| crystal | space group | case | functional | remark | result | lab value |
|---|---|---|---|---|---|---|
| monoclinic In2Ga5Sb4As3 | Cm | - | HSE06 | - | cell volume per atom 28 Å^3/atom | - |
| rhombohedral KIO3 | - | - | PET-OMAD-S (machine-learned potential) | without LO-TO splitting | highest phonon wavenumber at q = 0 (without LO–TO splitting) 633 cm⁻¹ | - |
| hexagonal Mg3BN3 | P6_3/mmc | (10-10) plane strained biaxially by -0.8% | HSEsol | - | calculated band-gap energy 2.4 eV | - |
| monoclinic Cu2ZnSiSe2Te2 | C2 | - | r2SCAN+rVV10 | - | orientationally averaged effective hole mass (harmonic average) 0.267 m_0 | - |
| Pb2Sn2Se2TeS | Cm | - | PBEsol | - | Voigt–Reuss–Hill shear modulus 29.73 GPa; E_Hill 75.06 GPa; frequency of the highest optical mode at Γ in the computed cell 169.4 cm⁻¹; mixing enthalpy with respect to C2/m PbSnSeTe and C2/m PbSnSeS 5.671 meV atom⁻¹; VRH Poisson's ratio 0.263; polycrystalline longitudinal elastic wave velocity vl 3.569 km/s | - |
| tetragonal TiFeNiSi2 | I-4m2 | - | r2SCAN+rVV10 | - | cell volume per atom 13 Å^3/atom | - |
| tetragonal ScMgPt2Al | I-4m2 | - | r2SCAN+SOC | - | D(E) averaged from about 0.2 eV below to about 0.2 eV above EF 0.500 states/eV per atom | - |
| cubic TiSiO4 | F-43m | (001) plane strained biaxially by -1.5% | r2SCAN | - | cell volume per atom 20 Å^3/atom | - |
| tetragonal HfTiSi2O8 | I-4m2 | - | r2SCAN | - | vt (polycrystal) 4.578 km/s; Debye temperature (elastic) 700.5 K | - |
| monoclinic MgCd2SeSTe | Cm | - | HSE06 | - | lowest optical phonon frequency at Γ (imaginary shown as negative) 48.88 cm⁻¹ | - |
| rhombohedral Pb3Sn2S2Se3 | R3m | - | r2SCAN | - | cell volume per atom 27 Å^3/atom | - |
| Sc2GaAlN4 | P4/mmm | -2.4% biaxial strain in the (001) plane | HSE06 | - | cell volume per atom 10 Å^3/atom | - |
| La4O | Pm-3m | -2.4% biaxial strain in the (110) plane, other dimensions held | HISS | without LO-TO splitting | highest phonon wavenumber at q = 0 (without LO–TO splitting) 276 cm⁻¹ | - |
| tetragonal Cu2MgSnSe4 | I-42m | - | r2SCAN | - | cell volume per atom 24 Å^3/atom | - |
| orthorhombic B3N2P | Imm2 | - | SOGGA11 | - | formation energy -0.5 eV/atom | - |
| orthorhombic Tl3In2P3S3 | Pmm2 | - | B1WC | - | calculated band-gap energy 1.0 eV | - |
| cubic Li3Bi | Fm-3m | - | r2SCAN | - | a 6.687 Å; calculated density 5.104 g/cm³; average nearest-neighbour interatomic distance 2.896 Å; average distance from Bi to its 8 nearest neighbors 2.896 Å | a = 6.721 Å (cubic BiF3 type), density = 4.98 g/cm³ (cubic) |
| RuCo3Al4 | P4/mmm | - | HISS | - | cell volume per atom 12 Å^3/atom | - |
| MgZnSnO4 | Imma | - | PBEsol | - | Voigt–Reuss–Hill shear modulus 70.69 GPa; E_Hill 182.8 GPa; VRH Poisson's ratio 0.293; polycrystalline longitudinal elastic wave velocity vl 6.552 km/s; vt (polycrystal) 3.546 km/s | - |
| tetragonal TiV3C2N2 | I4/mmm | at the lattice parameters of TiNb3C2N2 | HSE12s | - | calculated band-gap energy 0.0 eV | - |
| monoclinic Mg2BeS3 | Cc | - | PBEsol+D3(BJ) | - | calculated band-gap energy 3.2 eV | - |
| Al5N3O3 | Pmm2 | - | SOGGA | without LO-TO splitting | highest phonon wavenumber at q = 0 (without LO–TO splitting) 1001 cm⁻¹ | - |
| hexagonal W2N | P6_3/mmc | (10-10) plane strained biaxially by +1.5% | r2SCAN | - | cell volume per atom 12 Å^3/atom | - |
| tetragonal NbVFe2Sb2 | P-4m2 | - | MS-B86bl | - | mixing enthalpy with respect to F-43m NbFeSb and F-43m VFeSb 12.24 meV atom⁻¹ | - |
| trigonal CMo2 | P-3m1 | - | MACE-MPA-0 (machine-learned potential) | - | lowest optical phonon frequency at Γ (imaginary shown as negative) 109.0 cm⁻¹ | - |
| monoclinic Sc4SnO8 | C2/m | at the lattice parameters of Sc4GeO8 | DD-r2SCANH | - | calculated band-gap energy 7.0 eV | - |
| tetragonal Ti2CuAl | P4/mmm | - | LDA | - | D(E) averaged from about 0.2 eV below to about 0.2 eV above EF 1.082 states/eV per atom; Fermi-surface average of vF 3.151 10⁵ m/s | - |
| tetragonal In4AlAs5 | I-4 | - | PBEsol | - | lowest optical phonon frequency at Γ (imaginary shown as negative) 59.49 cm⁻¹ | - |
| cubic Cu2AlSi | Fm-3m | - | PBEsol | - | calculated band-gap energy 0.0 eV | - |
| cubic Pd7Ag | Fm-3m | - | r2SCAN | - | formation energy 0.0 eV/atom | - |
| orthorhombic Li2MgBrCl3 | Amm2 | - | PET-OMat-S (machine-learned potential) | - | cell volume per atom 21 Å^3/atom | - |
| Sb4SSe5 | C2/m | - | r2SCAN | doubtful | a 18.55 Å | - |